DFT results

Sr4FeNbO8 (#65) / hybrid DFT (HSE06) / calculated Eg^dir 3.12 eV
Rb2InMoF6 (#225) / r²SCAN+U / calculated Eg^dir 4.03 eV
NbCoRuSn (#216) / DFT (r2SCAN) / calculated Eg^dir 1.00 eV / bandgap calculated with spin–orbit coupling (SOC) 0.18 eV
Y2Zr2O5Se2 (#139) / hybrid DFT (HSE06) / calculated Eg^dir 2.69 eV / bandgap calculated with spin–orbit coupling (SOC) 2.53 eV / calculated direct band gap with SOC 2.53 eV
C14H14B2N2NiO8S4 (#2) / hybrid DFT (HSE06) / calculated Eg^dir 2.32 eV / bandgap calculated with spin–orbit coupling (SOC) 2.30 eV
NaBaFeCmO6 (#216) / hybrid DFT (HSE06) / calculated Eg^dir 0.62 eV
(NH4)2Cd3(SO4)3(OH)2·2H2O (#36) / hybrid DFT (HSE06) / calculated Eg^dir 5.45 eV / bandgap calculated with spin–orbit coupling (SOC) 5.42 eV
C18H12N2O6 (P-1) / hybrid DFT (HSE06) / calculated Eg^dir 3.09 eV / bandgap calculated with spin–orbit coupling (SOC) 2.99 eV
Li2CdCrCl6 (P1) / hybrid DFT (HSE06) / calculated Eg^dir 3.26 eV
La3LuZr4O14 (#166) / hybrid DFT (HSE06) / calculated Eg^dir 5.14 eV / bandgap calculated with spin–orbit coupling (SOC) 5.09 eV
Cs2Tl2ZnF6 (#12) / hybrid DFT (HSE06) / calculated Eg^dir 5.06 eV / bandgap calculated with spin–orbit coupling (SOC) 4.61 eV / calculated direct band gap with SOC 4.91 eV
CdCON2H4Cl2 (#2) / GW (G0W0@r²SCAN) / calculated Eg^dir 6.63 eV / QP weight at the VBM 0.80 / quasi-particle pole strength at the conduction band bottom 0.85 / bandgap calculated with spin–orbit coupling (SOC) 6.55 eV / calculated direct band gap with SOC 6.63 eV